First-principles data

rev-vdW-DF2 predicts that the reaction Al(C2H5)(acac)* → Al(acac)* + C2H5* on Al-terminated θ-CuAl2(001) (acac: acetylacetonate) (remark: this method puts whole depositions too far uphill; the surface itself rearranges) has a reaction energy for separately adsorbed reactants and products of 0.72 eV.